Simulation summary

Within SCAN+rVV10, ScBiSb2Te6 (No. 160) is found to have an electron effective mass of 1.06 electron masses. Within HSE03, PdCu3 (No. 194) is found to have a density of states within about 0.2 eV of the Fermi level of 0.254 states/eV per atom. Ti3TaIn2 (No. 123) (pressure: 10 GPa) was studied in HSE06 hybrid DFT (remark: without LO-TO splitting), where its highest zone-center phonon equals 280 cm⁻¹. Within DFT-LDA, thortveitite (scandium disilicate) (remark: doubtful: it includes the strain energy of another functional's geometry) is found to have a formation energy of -3.56 eV per atom. ordered ZnS0.2Te0.8 (No. 160) was studied in MS-B86bl (remark: doubtful: it includes the strain energy of another functional's geometry), where its formation energy equals -0.45 eV per atom. YbRu2Si2 (I4/mmm) was studied in MACE-MPA-0 (machine-learned potential), where its lowest optical phonon at the zone centre (negative if imaginary) equals 81.14 cm⁻¹. Mg6La4LiAg (No. 42) was studied in r2SCAN meta-GGA, where its theoretical band gap equals 0.00 eV. ordered CdS0.75Se0.25 (No. 8) was studied in r2SCAN meta-GGA, where its theoretical band gap equals 1.41 eV. Within r2SCAN meta-GGA, CaMg2CdO4 (No. 65) ((001) plane strained biaxially by +1.5%) is found to have an energy relative to the unstrained cell of 4.596 meV/atom and a mean in-plane stress, positive in tension of 4.131 GPa. Within DFT (PBEsol), MnNbAl (P63/mmc) is found to have a volume of 14.7 Å³ per atom. Within PET-OMat-S (machine-learned potential), TaNbPd2 (P4/mmm) is found to have an elastic constant C44 of 111.0 GPa and a Poisson's ratio (Hill average) of 0.317. Within DFT (PBEsol), ordered In0.5Ga1.5PBi (No. 38) is found to have a formation energy of -0.03 eV per atom. Within r2SCAN meta-GGA, VNb2TaC4 (No. 25) is found to have a formation energy of -0.64 eV per atom. Within HSE06+BSE, RbClF (No. 139) (in the CsClF lattice) is found to have a binding energy of the lowest direct exciton of 3.650 eV and an energy of the lowest bright exciton of 3.255 eV. ordered VNi2Al1.5Ga1.5 (No. 139) was studied in SG4, where its theoretical band gap equals 0.00 eV. Within r2SCAN meta-GGA, Cu8Ga (No. 139) (remark: without LO-TO splitting) is found to have a highest zone-center phonon of 222 cm⁻¹.